Computed values

GGA-PBEsol run on Ag2CdGeSe3Te (Cm, monoclinic), -0.8% biaxial strain in the (010) plane finished: energy relative to the unstrained cell = 0.788 meV/atom, mean in-plane stress, positive in tension = -0.585 GPa
GGA-PBEsol run on Au3In (Pmmn), -1% uniaxial strain along [001] (remark: doubtful) finished: energy relative to the unstrained cell = 0.518 meV/atom